Computed values

Task: estimate the LAK result for BaCoAgIn2 [I4mm].
Answer: density of states within about 0.2 eV of the Fermi level 0.565 states/eV per atom and spin polarisation near the Fermi level -2.77 %

Q: What does PBEsol give for ReMoO6 [P4mm]?
A: The density of states within about 0.2 eV of the Fermi level is 0.165 states/eV per atom, the shear modulus (Hill average) is 104.1 GPa, the Young's modulus (Hill average) is 269.6 GPa, the elastic constant C11 is 365.4 GPa, the elastic constant C12 is 233.6 GPa and the elastic constant C13 is 114.3 GPa.

Task: estimate the PBEsol result for Hf2ZrNb2N5 [Immm] (+1.5% biaxial strain in the (001) plane) (remark: doubtful: the k-mesh, or the interpolation on it, may be too coarse).
Answer: density of states within about 0.2 eV of the Fermi level 0.461 states/eV per atom

Q: What does PBEsol give for CoS [P63/mmc] (under 7.5 GPa pressure)?
A: The density of states within about 0.2 eV of the Fermi level is 0.743 states/eV per atom and the mean Fermi velocity is 3.300 10⁵ m/s.

Task: estimate the PBEsol result for HfRuCoNi [F-43m].
Answer: density of states within about 0.2 eV of the Fermi level 0.775 states/eV per atom, mean Fermi velocity 1.853 10⁵ m/s, spin polarisation near the Fermi level -65.92 % and largest spin moment on one atom 1.857 μB

Q: What does PBEsol give for IrCo2Pt [C2/m] (-1% biaxial strain in the (001) plane)?
A: The density of states within about 0.2 eV of the Fermi level is 1.298 states/eV per atom, the mean Fermi velocity is 3.128 10⁵ m/s, the spin polarisation near the Fermi level is -22.77 %, the largest spin moment on one atom is 1.683 μB, the energy relative to the unstrained cell is 3.991 meV/atom and the mean in-plane stress, positive in tension is -4.864 GPa.

Task: estimate the LDA result for SbBN2 [Cmm2] (using the AlBN2 cell parameters).
Answer: density of states within about 0.2 eV of the Fermi level 0.296 states/eV per atom and mean Fermi velocity 4.168 10⁵ m/s

Task: estimate the PBE result for MgLu4Pd2Zn [R-3m] ((0001) plane strained biaxially by +1.2%).
Answer: density of states within about 0.2 eV of the Fermi level 0.545 states/eV per atom, energy relative to the unstrained cell 2.423 meV/atom and mean in-plane stress, positive in tension 1.491 GPa

Task: estimate the LDA result for Ge5Si2C [P3m1] ((0001)-plane biaxial strain: +1%, cell clamped out of plane).
Answer: density of states within about 0.2 eV of the Fermi level 0.079 states/eV per atom, energy relative to the unstrained cell 2.313 meV/atom and mean in-plane stress, positive in tension 2.091 GPa

Task: estimate the r²SCAN result for In2NSb [P-4m2] (remark: doubtful).
Answer: density of states within about 0.2 eV of the Fermi level 0.400 states/eV per atom and mean Fermi velocity 4.669 10⁵ m/s

Q: What does LDA (VWN) give for Cd2Bi2Te5 [P-3m1] (uniaxially strained by +1.5% along [1-100]) (remark: doubtful)?
A: The density of states within about 0.2 eV of the Fermi level is 0.094 states/eV per atom.

Task: estimate the PBE result for T′-Pr2CuO4 [I4/mmm] (under 7.5 GPa pressure).
Answer: density of states within about 0.2 eV of the Fermi level 1.647 states/eV per atom, spin polarisation near the Fermi level 95.53 % and largest spin moment on one atom 1.690 μB
Experimentally, Pr2CuO4 (I4/mmm) at ambient pressure has an ordered moment of 0.4 μB (for Cu, neutron scattering).

Task: estimate the LAK result for MgCNi3 [Pm-3m] (-0.8% uniaxial strain along [001]).
Answer: density of states within about 0.2 eV of the Fermi level 0.872 states/eV per atom

Q: What does LDA give for NbVN2 [P4/mmm]?
A: The density of states within about 0.2 eV of the Fermi level is 0.712 states/eV per atom and the mean Fermi velocity is 4.863 10⁵ m/s.

Task: estimate the PBE result for Ru5Pt [P-6m2] ((0001) plane strained biaxially by +0.75%).
Answer: density of states within about 0.2 eV of the Fermi level 0.978 states/eV per atom, energy relative to the unstrained cell 2.745 meV/atom and mean in-plane stress, positive in tension 4.301 GPa

Task: estimate the PBE result for Au2Cu2InSb [I4mm].
Answer: density of states within about 0.2 eV of the Fermi level 0.311 states/eV per atom